Calculated properties

With CCSD(T)//ωB97X-D3(BJ), we obtain for the ligand redistribution AlH2Cl(g) + BH3(g) → AlH3(g) + BH2Cl(g) (remark: not checked against measurements) a reaction enthalpy at 298 K of 66.4 kJ/mol.
With ωB97M-V//ωB97X-D3(BJ), we obtain for the gas-phase oxidative addition Rh(C2H4)(acac) + PH3 → RhH(C2H4)(acac)(PH2) (acac: acetylacetonate) (remark: this method missed its lab check on transition metals' reaction enthalpies; the bond is only partly broken in the product) a reaction enthalpy at 298 K of -113.0 kJ/mol, a Gibbs energy of reaction at 100 °C and 1 bar of -54.4 kJ/mol, a Gibbs energy of reaction at 200 °C and 1 bar of -38.6 kJ/mol, a Gibbs energy of reaction at 300 °C and 1 bar of -22.9 kJ/mol and a Gibbs energy of reaction at 400 °C and 1 bar of -7.4 kJ/mol.
Calculations on the gas-phase protolysis Cu(P(CH3)3)(acac) + HCl → Cu(P(CH3)3)Cl + Hacac (Hacac: acetylacetone (enol), acac: acetylacetonate) with ωB97M-V//ωB97X-D3(BJ) (remark: this method missed its lab check on transition metals' reaction enthalpies) yield a reaction enthalpy at 298 K of -47.9 kJ/mol, a Gibbs energy of reaction at 100 °C and 1 bar of -54.9 kJ/mol, a Gibbs energy of reaction at 200 °C and 1 bar of -57.2 kJ/mol, a Gibbs energy of reaction at 300 °C and 1 bar of -59.3 kJ/mol and a Gibbs energy of reaction at 400 °C and 1 bar of -61.4 kJ/mol.
Calculations on the ligand redistribution WH3Cl3(g) + SiH4(g) → WH4Cl2(g) + SiH3Cl(g) with PBE0-D3(BJ)//ωB97X-D3(BJ) (remark: not checked against measurements) yield a reaction enthalpy at 298 K of 23.4 kJ/mol.
Calculations on the gas-phase abstraction reaction of O atoms with W(CH3)6 to give W(CH2)(CH3)5 and OH with r2SCAN-D4//ωB97X-D3(BJ) (remark: the same calculation in ωB97M-V missed its lab check on transition metals' reaction enthalpies; a species has a lower, rearranged form) yield a reaction enthalpy at 298 K of -48.9 kJ/mol.
With PBE0-D3(BJ)//ωB97X-D3(BJ), we obtain for the gas-phase ligand exchange Ni(tmeda)Cl2 + Al(C2H5)3 → Ni(tmeda)(C2H5)Cl + Al(C2H5)2Cl (tmeda: tetramethylethylenediamine) (remark: not checked against measurements; a ground state's spin is unsure) a reaction enthalpy at 298 K of 22.7 kJ/mol.
With CCSD(T)//ωB97X-D3(BJ), we obtain for the reaction MoO2F2(g) + Si2Cl6(g) → MoO2(SiCl3)F(g) + SiCl3F(g) (remark: not checked against measurements; a species has a lower, rearranged form) a reaction enthalpy at 298 K of -37.3 kJ/mol.
Calculations on the gas-phase reaction CoF2 + NH3 → CoF(NH2) + HF with CCSD(T)//PBE0-D3(BJ) (remark: not checked against measurements; the program warned about an electronic state) yield a reaction enthalpy at 298 K of 56.4 kJ/mol.
With PBE0-D3(BJ)//ωB97X-D3(BJ), we obtain for the gas-phase reaction CoCp2 + SiCl(OSiH3)3 → CoCpCl + Si(OSiH3)3(cyclo[CHCHCHCHCH]) (second reactant: a molecular model of a chloride; surface modeled: silica) (remark: not checked against measurements) a reaction enthalpy at 298 K of 58.3 kJ/mol.
Calculations on the gas-phase addition Mo((CH3)3CN)2Cl2 + CH3OH → Mo((CH3)3CNH)((CH3)3CN)(CH3O)Cl2 with PBE0-D3(BJ)//ωB97X-D3(BJ) (remark: not checked against measurements) yield a reaction enthalpy at 298 K of -52.3 kJ/mol.
Calculations on the gas-phase protolysis Rh(CH3O)Cl2 + CH3OH → Rh(CH3O)2Cl + HCl with CCSD(T)//ωB97X-D3(BJ) (remark: the same calculation in ωB97M-V missed its lab check on transition metals' reaction enthalpies) yield a reaction enthalpy at 298 K of 22.1 kJ/mol.
Calculations on the insertion reaction MoCl5 + GeH2 → Mo(GeH2Cl)Cl4 in the gas phase with PW6B95-D3(BJ)//ωB97X-D3(BJ) (remark: the same calculation in ωB97M-V missed its lab check on transition metals' reaction enthalpies; the bond is only partly broken in the product) yield a reaction enthalpy at 298 K of -218.4 kJ/mol.
Calculations on the ligand redistribution Ga(CH3)3(g) + SiCl(CH3)3(g) → Ga(CH3)2Cl(g) + Si(CH3)4(g) with ωB97M-V//ωB97X-D3(BJ) (remark: not checked against measurements) yield a reaction enthalpy at 298 K of -37.1 kJ/mol, a Gibbs energy of reaction at 100 °C and 1 bar of -32.2 kJ/mol, a Gibbs energy of reaction at 200 °C and 1 bar of -31.3 kJ/mol, a Gibbs energy of reaction at 300 °C and 1 bar of -30.4 kJ/mol and a Gibbs energy of reaction at 400 °C and 1 bar of -29.5 kJ/mol.
With CCSD(T)//ωB97X-D3(BJ), we obtain for the gas-phase reaction Ti(CH3)Cl3 + CH3OH → Ti(CH3O)Cl3 + CH4 (remark: the same calculation in ωB97M-V missed its lab check on transition metals' reaction enthalpies) a reaction enthalpy at 298 K of -176.3 kJ/mol.
With PW6B95-D3(BJ)//ωB97X-D3(BJ), we obtain for the gas-phase ligand exchange Ni(acac)2 + AlI3 → Ni(acac)I + Al(acac)I2 (acac: acetylacetonate) (remark: not checked against measurements; a ground state's spin is unsure) a reaction enthalpy at 298 K of -127.0 kJ/mol.
With RPBE//PBE0-D3(BJ), we obtain for the gas-phase reaction CHCCHCCO → CHCCHC + CO (remark: not checked against measurements; a species has a lower, rearranged form) a reaction enthalpy at 298 K of 397.7 kJ/mol.
With PBE0-D3(BJ)//ωB97X-D3(BJ), we obtain for the gas-phase abstraction Ru(CH3)Cp(CO)2 + O → Ru(CH2)Cp(CO)2 + OH (remark: the same calculation in ωB97M-V missed its lab check on transition metals' reaction enthalpies) a reaction enthalpy at 298 K of -20.2 kJ/mol.
With PBE0-D3(BJ)//ωB97X-D3(BJ), we obtain for the gas-phase reaction WO2Cl2 + CH3CH2OH → WO2(CH3CH2O)Cl + HCl (remark: the same calculation in ωB97M-V missed its lab check on transition metals' reaction enthalpies) a reaction enthalpy at 298 K of -2.3 kJ/mol.
With PW6B95-D3(BJ)//ωB97X-D3(BJ), we obtain for the gas-phase abstraction Nb((CH3)3CN)(N(CH3)2)3 + CH3 → Nb((CH3)3CN)(CH3NCH2)(N(CH3)2)2 + CH4 (remark: the same calculation in ωB97M-V missed its lab check on transition metals' reaction enthalpies) a reaction enthalpy at 298 K of -75.9 kJ/mol.
With PBE0-D3(BJ)//ωB97X-D3(BJ), we obtain for the formation of RhF5 and SiCl3F from RhF6 and SiCl3 via gas-phase abstraction (remark: the same calculation in ωB97M-V missed its lab check on transition metals' reaction enthalpies) a reaction enthalpy at 298 K of -435.9 kJ/mol.
Calculations on the reaction SiF4(g) + SiH2Cl2(g) → SiHCl2SiF3(g) + HF(g) with ωB97M-V//ωB97X-D3(BJ) (remark: not checked against measurements) yield a reaction enthalpy at 298 K of 169.6 kJ/mol, a Gibbs energy of reaction at 100 °C and 1 bar of 168.3 kJ/mol, a Gibbs energy of reaction at 200 °C and 1 bar of 168.6 kJ/mol, a Gibbs energy of reaction at 300 °C and 1 bar of 168.8 kJ/mol and a Gibbs energy of reaction at 400 °C and 1 bar of 168.9 kJ/mol.
With PBE0-D3(BJ)//ωB97X-D3(BJ), we obtain for the gas-phase reaction AlCl2F + HF → AlClF2 + HCl a reaction enthalpy at 298 K of -19.2 kJ/mol.
With PW6B95-D3(BJ)//ωB97X-D3(BJ), we obtain for the gas-phase oxidative addition Ir(EtCp)(CO) + Si2H6 → Ir(EtCp)(SiH3)2(CO) (remark: the same calculation in ωB97M-V missed its lab check on transition metals' reaction enthalpies; strong spin-orbit coupling is left out) a reaction enthalpy at 298 K of -343.0 kJ/mol.
Calculations on the ligand redistribution TaF5(g) + SiCl(CH3)3(g) → TaClF4(g) + SiF(CH3)3(g) with CCSD(T)//ωB97X-D3(BJ) (remark: not checked against measurements) yield a reaction enthalpy at 298 K of -10.4 kJ/mol.
Calculations on the gas-phase addition RuO4 + GeH4 → RuO2(GeH3O)(OH) with ωB97M-V//ωB97X-D3(BJ) (remark: not checked against measurements) yield a reaction enthalpy at 298 K of -303.6 kJ/mol, a Gibbs energy of reaction at 100 °C and 1 bar of -263.2 kJ/mol, a Gibbs energy of reaction at 200 °C and 1 bar of -251.7 kJ/mol, a Gibbs energy of reaction at 300 °C and 1 bar of -240.4 kJ/mol and a Gibbs energy of reaction at 400 °C and 1 bar of -229.1 kJ/mol.
With PW6B95-D3(BJ)//ωB97X-D3(BJ), we obtain for the ligand redistribution WHCl4(g) + SiH4(g) → WH2Cl3(g) + SiH3Cl(g) (remark: not checked against measurements; a structure keeps a stray imaginary mode; strong spin-orbit coupling is left out) a reaction enthalpy at 298 K of -3.9 kJ/mol.
With r2SCAN-D4//ωB97X-D3(BJ), we obtain for the gas-phase ligand exchange TaH3Cp2 + AlH3 → TaH4Cp + AlH2Cp (remark: not checked against measurements) a reaction enthalpy at 298 K of 178.1 kJ/mol.
With PW6B95-D3(BJ)//ωB97X-D3(BJ), we obtain for the gas-phase reaction RhF6 + HCl → RhClF5 + HF (remark: the same calculation in ωB97M-V missed its lab check on transition metals' reaction enthalpies) a reaction enthalpy at 298 K of -46.8 kJ/mol.
With r2SCAN-D4//ωB97X-D3(BJ) (ωB97X-V for some structures), we obtain for gas-phase H2O activation by RuCl4 through oxidative addition to yield RuH(OH)Cl4 (remark: the same calculation in ωB97M-V missed its lab check on transition metals' reaction enthalpies; a ground state's spin is unsure; a structure keeps a stray imaginary mode; spin-contaminated; a species has a lower, rearranged form; the path may end in a higher isomer of the product) a reaction enthalpy at 298 K of 200.8 kJ/mol.
Calculations on the gas-phase abstraction MoF5 + SiCl3 → MoF4 + SiCl3F with ωB97M-V//ωB97X-D3(BJ) (remark: this method missed its lab check on transition metals' reaction enthalpies) yield a reaction enthalpy at 298 K of -267.6 kJ/mol, a Gibbs energy of reaction at 100 °C and 1 bar of -264.6 kJ/mol, a Gibbs energy of reaction at 200 °C and 1 bar of -263.6 kJ/mol, a Gibbs energy of reaction at 300 °C and 1 bar of -262.6 kJ/mol and a Gibbs energy of reaction at 400 °C and 1 bar of -261.5 kJ/mol.
With CCSD(T)//ωB97X-D3(BJ), we obtain for the gas-phase silylation ZrCl4 + Si2Cl6 → Zr(SiCl3)Cl3 + SiCl4 (remark: not checked against measurements; an atom bridges the metal and another atom in the product) a reaction enthalpy at 298 K of 99.1 kJ/mol.
With PW6B95-D3(BJ)//ωB97X-D3(BJ), we obtain for the ligand redistribution Ta(CH3)3Cl2(g) + Ga(CH3)3(g) → Ta(CH3)4Cl(g) + Ga(CH3)2Cl(g) (remark: not checked against measurements) a reaction enthalpy at 298 K of 47.3 kJ/mol.